First-principles data

optB86b-vdW predicts that tetragonal YRu2GeSi (I4mm) (remark: without LO-TO splitting) has a highest phonon wavenumber at q = 0 (without LO–TO splitting) of 396 1/cm.

DFT-r2SCAN gives hexagonal ScTiN (P-6m2) (on the lattice of ScZrN) (remark: without LO-TO splitting) a highest phonon wavenumber at q = 0 (without LO–TO splitting) of 534 1/cm.